Simulation summary

H segregated at the Σ9 (114)[1-10] symmetric tilt grain boundary in fcc Rh, Γ = 1/1.23 atoms/nm² by PBEsol (remark: the same calculation in r2SCAN missed its lab check) → minimum segregation energy over all sites, relative to an interstitial site in bulk Rh (negative if bound) -0.20 eV
C segregant at the Ti-terminated Rh(111)/TiN(111) coincidence interface, 1.00 nm² of interface per solute atom, surface cell ratio 16:13, relative rotation 13.9°, residual TiN strain -0.4% / -0.4% by RPBE (remark: not checked against measurements; an idealized interface, with no sites tried inside the TiN) → minimum segregation energy over all sites, relative to an interstitial site in bulk Rh (negative if bound) -0.70 eV